With r²SCAN+U, we obtain for CdUMoO₆ (P4₂nm, tetragonal) a magnetic moment of 0.22 μB/atom.

With r2SCAN meta-GGA, we obtain for orthorhombic UNiGe (Pnma, #62) a magnetic moment of 0.00 μB/atom.